Calculated properties

[ωB97M-V/C-PCM//B3LYP-D4] acid hydrolysis of the Y–O bond in the Y₂O₃ cluster model Y(OH)F(H₂O)-OY(OH)₂(H₂O) by aqueous H₃O⁺, 3 additional explicit water molecules, 1 M etchant, hydrolysis (remark: this method missed its lab check; includes the metal's uptake of water; the metal may hold too few waters; forms with a further bridge, which can be much lower, were left out): complexation free energy at 25 °C (reactant complex minus separated reactants) = -196.4 kJ mol⁻¹, activation free energy ΔG‡ for breaking the Y-O bond at 25 °C (referenced to infinitely separated reactants) = -131.0 kJ mol⁻¹, relative free energy of the product complex (PC) at 25 °C, with the sum of the isolated reactants set to zero = -141.5 kJ mol⁻¹
[ωB97M-V/SMD//B3LYP-D4] Si-O bond breaking by HF₂⁻(aq) in SiO₂ modeled as a Si(OH)₂F-OSi(OH)₃ cluster, microsolvated by 3 extra waters, 1 mol/L etchant, associative route (remark: this method missed its lab check): complexation free energy at 25 °C (reactant complex minus separated reactants) = -8.6 kJ mol⁻¹
[LC-ωPBE-D3(BJ)/SMD//B3LYP-D4] Si–N scission by 2 HF(aq) in the Si(CH₂SiH₃)(OH)₂-NHSiH₃ cluster representing SiCN, explicit solvation by 3 extra waters, 1 molar etchant in preassociated form, associative channel (remark: this method missed its lab check): complexation free energy at 25 °C (reactant complex minus separated reactants) = 19.3 kJ mol⁻¹, ΔG of TS1 for Si-F bond formation at 25 °C with respect to the separate reactants = 42.9 kJ mol⁻¹, ΔG_IM relative to the sum of the isolated reactants (adduct intermediate, T = 25 °C) = 3.9 kJ mol⁻¹, relative free energy of TS2 at 25 °C (Si-N cleavage, separated reactants taken as zero) = 7.8 kJ mol⁻¹, relative free energy of the product complex (PC) at 25 °C, with the sum of the isolated reactants set to zero = -41.2 kJ mol⁻¹
[r2SCAN-D4/SMD//B3LYP-D4] aqueous cleavage of the Si-H bond of SiH-H on an edge of a ten-atom cage cut from silicon and capped with H, as on a (100) face (a cluster model of silicon) by water (helped by H3PO4), microsolvated by 3 additional H2O, c(etchant) = 1 mol/L, direct path without an adduct (remark: this method missed its lab check): complexation free energy at 25 °C (reactant complex minus separated reactants) = 25.8 kJ mol⁻¹, transition-state Gibbs energy with respect to the separated reactants at 25 °C (Si-O bond forming, Si-H bond breaking, 4 hydrogen transfers) = 127.2 kJ mol⁻¹, relative free energy of the product complex (PC) at 25 °C, with the sum of the isolated reactants set to zero = -18.5 kJ mol⁻¹